Computed values

1. Bi1 Rh1 Te1 (space group No. 31): r2SCAN principal component of the electric field gradient at the tellurium site -10.3 ×10²¹ V/m², asymmetry parameter of the electric field gradient at Te 0.78
2. Cu1 La2 O6 Ti1 (space group No. 14): r²SCAN+U principal component of the electric field gradient at the lanthanum site -11.9 ×10²¹ V/m², asymmetry parameter of the electric field gradient at La 0.70, La quadrupolar coupling magnitude 59.3 MHz, La NQR frequency ν_NQR (highest line) 12.1 MHz, principal component of the electric field gradient at the copper site 23.1 ×10²¹ V/m², asymmetry parameter of the electric field gradient at Cu 0.15
3. F2 Li1 O2 V1 (space group No. 11): r2SCAN principal component of the electric field gradient at the lithium site 0.119 ×10²¹ V/m², asymmetry parameter of the electric field gradient at Li 0.29, Li quadrupolar coupling magnitude 0.115 MHz, Li NQR frequency ν_NQR (highest line) 0.058 MHz, principal component of the electric field gradient at the vanadium site 6.03 ×10²¹ V/m², asymmetry parameter of the electric field gradient at V 0.91
4. La2 Mn1 Rh3 Sn4 (space group No. 115): r2SCAN principal component of the electric field gradient at the lanthanum site 6.13 ×10²¹ V/m², asymmetry parameter of the electric field gradient at La 0.04, La quadrupolar coupling magnitude 30.5 MHz, La NQR frequency ν_NQR (highest line) 6.54 MHz, principal component of the electric field gradient at the manganese site -0.54 ×10²¹ V/m², asymmetry parameter of the electric field gradient at Mn 0.31
5. Al1 Ni1 Sc2 (space group No. 25): r2SCAN principal component of the electric field gradient at the nickel site 2.90 ×10²¹ V/m², asymmetry parameter of the electric field gradient at Ni 0.99, Ni quadrupolar coupling magnitude 11.4 MHz, Ni NQR frequency ν_NQR (highest line) 6.53 MHz, principal component of the electric field gradient at the aluminum site 1.16 ×10²¹ V/m², asymmetry parameter of the electric field gradient at Al 0.25
6. Al1 La1 Si2 (space group No. 164): r2SCAN principal component of the electric field gradient at the lanthanum site -0.44 ×10²¹ V/m², asymmetry parameter of the electric field gradient at La 0.00, La quadrupolar coupling magnitude 2.17 MHz, La NQR frequency ν_NQR (highest line) 0.466 MHz, principal component of the electric field gradient at the aluminum site -0.11 ×10²¹ V/m², asymmetry parameter of the electric field gradient at Al 0.00
7. Al1 Ca1 Cu2 Ga1 (space group No. 44): r2SCAN principal component of the electric field gradient at the calcium site 1.39 ×10²¹ V/m², asymmetry parameter of the electric field gradient at Ca 0.08, Ca quadrupolar coupling magnitude 1.38 MHz, Ca NQR frequency ν_NQR (highest line) 0.295 MHz, principal component of the electric field gradient at the gallium site 3.93 ×10²¹ V/m², asymmetry parameter of the electric field gradient at Ga 0.35
8. ordered Sr2.5Ca0.5Sb2 (space group No. 12): r²SCAN+rVV10 principal component of the electric field gradient at the calcium site 4.52 ×10²¹ V/m², asymmetry parameter of the electric field gradient at Ca 0.38, Ca quadrupolar coupling magnitude 4.46 MHz, Ca NQR frequency ν_NQR (highest line) 0.942 MHz